First-principles data

full-Heusler FeCo2Ga, Ge on the Ga site, 1/8 substitution; PBEsol+DMFT; maximum dynamically screened moment of a d shell in the paramagnetic state: 2.595 Bohr magnetons; highest instantaneous on-site magnetic moment of the d electrons: 2.796 Bohr magnetons